DFT results

We ran PBE on Pb8PdPt [C222] (remark: doubtful: it includes the strain energy of another functional's geometry) and found that its energy of mixing from PtPb4 and PdPb4 in the Ccce structure is 0.374 meV/atom.